Calculations on intermetallic SrAgAu₄ (space group F4̄3m, no. 216) with r2SCAN yield an absorption cross section per unit volume of a small sphere in water from 400 to 700 nm of 25 μm²/μm³ and an absorption cross section per unit volume of a small sphere in water from 700 to 1350 nm of 4.1 μm²/μm³.
With r2SCAN, we obtain for NbV2 (space group P63/mmc) a ρλ along the worst axis of 19.0 ×10⁻¹⁶ Ω m².